Calculated properties

δ-Ni₂Si(100) slab in which one Ni atom 0.7 Å below the Ni-terminated surface is replaced by H, b < a < c, H at a side of the vacated site, vacancy formation included by rev-vdW-DF2 (remark: this method missed its lab check on pure metals) => ΔE_seg (this site minus the equivalent site at 3.8 Å depth) -1.13 eV
single nickel solute atom on a substitutional site 1.4 Å below the (100) surface of molybdenum by RPBE on rescaled rev-vdW-DF2 geometries (remark: the same calculation in rev-vdW-DF2 missed its lab check on pure metals; reference state: run without spin, though it may be magnetic) => ΔE_seg (this site minus the equivalent site at 4.6 Å depth) -0.29 eV
Al-terminated NiAl(100) with one Ni atom 1.4 Å below the surface replaced by H, H at the side of the vacancy, vacancy formation included by RPBE on rescaled rev-vdW-DF2 geometries (remark: the same calculation in rev-vdW-DF2 missed its lab check on pure metals; metastable, as the impurity lies lower away from the site; reference state: run without spin, though it may be magnetic) => ΔE_seg (this site minus the equivalent site at 4.3 Å depth) -0.26 eV
TaSi₂ in P6₂22, Mn substituting for Ta at the (0001) stacking fault, fault vector 1/6[21̄1̄0] by RPBE on r2SCAN geometries (remark: not checked against measurements; this method finds another magnetic state) => segregation energy at the site closest to the fault plane (negative = bound) 0.302 eV, ΔE_seg (most favorable site near the fault, negative = segregation favored) -0.094 eV
Pt in Fm-3m, La on Pt's site at the top of the slip by 1/6[11-2] on (111) by PBEsol on r2SCAN geometries (remark: not checked against measurements) => segregation energy at the site closest to the fault plane (negative = bound) -0.465 eV
SiC in P6₃mc, interstitial He at the (5,3) triple Shockley stacking fault on the (0001) plane, 4H polytype, Zhdanov notation read towards the Si face, charge state 0 by HSE06 on r2SCAN geometries (VASP) (remark: not checked against measurements) => fault segregation energy, minimum-energy site near the middle of the fault, negative for attraction -0.003 eV
C in Fd3̄m, C-site Sb at the (111) ISF, net charge 0, dopant plus its carrier, as at high doping levels by r2SCAN (VASP) (remark: not checked against measurements) => segregation energy at the site closest to the fault plane (negative = bound) -0.615 eV
Mg substituted for one N atom 0.8 Å below the N-terminated ε-TaN(101̄1) surface, Mg displaced from the lattice site after relaxation by RPBE on rescaled rev-vdW-DF2 geometries (remark: the same calculation in rev-vdW-DF2 missed its lab check on pure metals; reference state: metastable, as a structure with a displaced host atom lies over 1 eV lower) => ΔE_seg (this site minus the equivalent site at 4.8 Å depth) -8.34 eV
Hf in P6₃/mmc, gold on a hafnium site at an I2-type (0001) stacking fault by RPBE on r2SCAN geometries (remark: not checked against measurements) => segregation energy at the site closest to the fault plane (negative = bound) -0.289 eV
Os in P6₃/mmc, calcium on an osmium site at an I2-type (0001) stacking fault by r2SCAN (remark: not checked against measurements; the reference site may not be converged) => segregation energy at the site closest to the fault plane (negative = bound) -1.217 eV
InP in F-43m, Mn on In's site at the intrinsic stacking fault on (111), charge -1 by HSE06 on r2SCAN geometries (VASP) (remark: not checked against measurements; uncertain by about 0.005 eV from the potential step across the fault) => dopant segregation energy at the site closest to the fault plane, taken from the side of the polar fault with the lower dopant energy, negative values meaning segregation is favored 0.015 eV, minimum segregation energy over sites near the planar fault, for the side of the polar fault on which the defect has the lower energy, negative if bound to the fault -0.003 eV
Ti in P6₃/mmc, ruthenium on a titanium site at an I2-type (0001) stacking fault by RPBE on r2SCAN geometries (remark: not checked against measurements; a lower structure may be missing) => segregation energy at the site closest to the fault plane (negative = bound) 0.064 eV, ΔE_seg (most favorable site near the fault, negative = segregation favored) -0.143 eV
Au in Fm-3m, Co on Au's site at the top of the slip by 1/6[11-2] on (111) by PBEsol on r2SCAN geometries (remark: not checked against measurements) => segregation energy at the site closest to the fault plane (negative = bound) 0.103 eV, ΔE_seg (most favorable site near the fault, negative = segregation favored) 0.007 eV
single Nb_Ti substitution 0.2 Å below the (100) surface of TiN by r2SCAN+rVV10 on rescaled rev-vdW-DF2 geometries (remark: the same calculation in rev-vdW-DF2 missed its lab check on pure metals; reference state: run without spin, though it may be magnetic) => ΔE_seg (this site minus the equivalent site at 4.2 Å depth) -0.21 eV
GaAs in F4̄3m, oxygen on an arsenic site at a coherent twin boundary (CTB) on (111), rotational twin, charge state +1 by HSE06 on r2SCAN geometries (VASP) (remark: not checked against measurements; uncertain by about 0.005 eV from the potential step across the fault) => dopant segregation energy at the site closest to the fault plane, taken from the side of the polar fault with the lower dopant energy, negative values meaning segregation is favored -0.056 eV
Rh in Fm3̄m, magnesium on a rhodium site at a coherent twin boundary (CTB) on (111) by PBEsol on r2SCAN geometries (remark: not checked against measurements) => ΔE_seg at the r2SCAN-preferred site near the fault (not the lowest-energy site in the present method), negative if bound -0.074 eV